DFT results

Compound & Symmetry & System & Theory & Remark & Result \\
\hline
AlFCl⁻ formation by electron attachment to gas-phase AlHFCl with loss of a neutral hydrogen atom & - & - & PBE0-D3(BJ)//ωB97X-D3(BJ) & not checked against measurements & E$_{th}$ (thermochemical, 0 K) 1.31 eV \\
gaseous c-C4F6⁺ & - & doublet, cation of: hexafluorocyclobutene & ωB97X-D3(BJ) & - & lowest spin population on an individual carbon atom from Hirshfeld analysis 0.03; highest Hirshfeld atomic spin density on any C atom 0.32 \\
Si(111):H with one H per top Si & - & etch step (*Si)SiCl3 + HF(g) → *SiH + SiCl3F(g) (HF breaking the last Si-Si back bond), surface unit cell of 1.15 nm² & r2SCAN+rVV10 & this method missed its lab check on barriers & activation energy from the adsorbed state 1.80 eV; transition-state energy vs. reactants at infinite separation 1.58 eV; transition-state energy relative to the adsorbed products 2.79 eV \\
zinc-blende GeSi & F-43m & Er on Si's site & r2SCAN meta-GGA & - & Bader charge of the Er atom in charge state +1 1.52 e; Bader charge of the Er atom in charge state 0 1.56 e; Bader charge of the Er atom in charge state -1 1.59 e \\
In-Ga-Zn oxide (amorphous, 2:1:1 metal atomic ratio) & - & Ga atom (bonded to 4 O; 3.94 Å from the defect) at interstitial H (charge -1; as H on metal; nearest metals Zn at 1.6 Å, Zn at 1.7 Å, In at 2.6 Å, Ga at 2.9 Å and Zn at 3.2 Å) & LAK on r2SCAN geometries & such values missed their lab check; a learned potential made the glass; usually not the lowest form at this charge; includes a lasting rearrangement of the glass & C_Q (e²qQ/h) of ⁷¹Ga 21.1 MHz \\
R3m-structured InGaZnO$_4$ with 7.7×10²⁰ Zr atoms per cubic centimeter in place of 6.25% of its In atoms & - & crystal with separate Ga and Zn layers, neutral dopants in a periodic supercell, undoped r2SCAN lattice parameters, without SOC & r2SCAN meta-GGA & not checked against measurements & ε$_F$ − ε$_c$ for rigid undoped-host bands at matched electron concentration 1.000 eV; rigid-band density of states at the Fermi level of the undoped host at the same electron concentration 1.5e+21 per eV per cm³ \\
wurtzite zinc monoxide & No. 186 & - & HSE06 hybrid DFT & - & radial distance R of the 3 nearest O atoms from Zn 1.98 Å; Zn–O bond-stretching force constant (3 nearest O neighbours) 5.6 eV/Å²; Zn–O distance (4th nearest O atom) 1.99 Å; Zn–O stretching force constant for the 4th nearest O atom 5.2 eV/Å² \\
diamond-cubic germanium & No. 227 & Al$_{\mathrm{Ge}}$, defects of charge -1, ignoring scattering from mobile carriers & PBEsol (partly with r2SCAN force constants) + T-matrix and Boltzmann transport & the same calculation in r2SCAN missed its lab check on dopants that give free carriers; the host's gap nearly or wholly closes in this functional & n$_{defect}$ for a 10% reduction in κ$_L$ at 300 K 5.8e+19 cm^-3; n$_{defect}$ for a 50% reduction in κ$_L$ at 300 K 9.7e+20 cm^-3 \\
triply charged cation [Ce(NH$_3$)(H$_2$O)$_8$]³⁺ in water & - & tricapped trigonal prismatic, doublet & B3LYP-D4/C-PCM with no outer waters & - & r(O–H) for the most positive H 0.971 Å; zero point energy E$_{ZP}$ 596.5 kJ mol⁻¹; cerium coordination number (CN) 9 \\
fcc Cu(111) / 4 atomic planes of W2N (fcc metal with ordered N in half of its octahedral holes)(001) / fcc Cu(111) junction & - & bottom-to-top order, 10:3:10 commensurate interface supercell (surface cells per layer), max. strain 1.4%, layer-to-layer twist of close-packed rows 14°, then 14°, top electrode twinned with respect to the bottom one & DFT (PBEsol) & the same calculation in r2SCAN missed its lab check; an idealized interface & work of adhesion per unit area of the upper Cu to the W$_2$N 2.92 J m-2 \\
cyclo[C(CH2CH3)(SiCl3)CHCHCHCH] adsorbed on Ru/Si-terminated CsCl-type RuSi(110) & - & - & optB88-vdW//rev-vdW-DF2 & the same calculation in rev-vdW-DF2 missed its lab check & surface binding energy of the adsorbate, E$_b$ (negative if bound) -0.92 eV; formation energy referenced to gas-phase CH$_4$, SiH$_4$, HCl and H$_2$ 3.59 eV \\
gaseous MoCp & - & name: (cyclopentadienyl)molybdenum & ωB97M-V without VV10//ωB97X-D3(BJ) & - & electric dipole moment 1.68 D \\
β-Si3N4(0001) with 6.0 NH2 and 6.0 NH per nm² & - & Hf atom (in Cl2H3HfN2; bonded to 2 N and 2 Cl, and to 4 N of the surface) of the adsorbed product of the step N-HfCl3* + N2H4 → N-HfCl2(NHNH2)* + HCl (earlier: HfCl4 binds at N-H and loses Cl as HCl), coverage 0.67 per nm² & HSE06 ΔSCF on r2SCAN+rVV10 geometries & its lab check passed, but had no case like this; its calibration, in a metal, may not carry over; the product may have lower forms; less sure for a transition metal in a compound & BE(Hf 4f7/2) relative to E$_{vac}$ of the surface prior to adsorption (single-line experimental calibration) 19.96 eV \\
parallel-stacked bilayer MoSe$_2$ in AbA BcB registry & - & P = 8 GPa along the layer normal, ABC notation starting at the bottom, uppercase for anion sites & r2SCAN+rVV10 & not checked against measurements & electron transfer from the bottom layer to the top layer 4.82 ×10¹² cm⁻² \\
COH on Al-terminated Al$_3$Ta(110) & - & - & rev-vdW-DF2 & - & minimum adsorbate–surface C–Al distance 2.00 Å; minimum adsorbate–surface C–Ta distance 2.14 Å; C–O bond length in the adsorbate 1.38 Å; O–H bond length in the adsorbate 0.99 Å \\
(101)[010] symmetric tilt grain boundary in C11b WSi2 & - & uniaxial tensile strain along the GB normal, no Poisson contraction, 0 K, 24-site bicrystal, narrowest width 3.2 Å, GB separation 12 Å, cutoff energy 450 eV & DFT (PBEsol) & not checked against measurements; usually a few % past an instability & ideal tensile strength (maximum normal stress) 38.4 GPa \\